First-principles data

| crystal | case | theory | remark | Bader atomic charge Q of the attacked tin centre [e] | Bader charge on the leaving O atom [e] | Bader charge on the N atom of the molecule [e] | atoms-in-molecules (AIM) net charge of the transferred hydrogen [e] |
|---|---|---|---|---|---|---|---|
| vitreous ZnSnO₃ | reaction Sn-O + NH3 → Sn-NH2 + H-O of one molecule with one Sn-O bond, saddle-point configuration, typical Sn–O bond 2.06 Å, attacked Sn with 6 O, leaving O bonded to 2 Zn and 2 Sn, angles to the bond 91°, 98° and 104° | r2SCAN+rVV10 | a learned potential made the glass; other bonds change too; the attacked bond doesn't fully break | 2.53 | -1.30 | -1.46 | 0.62 |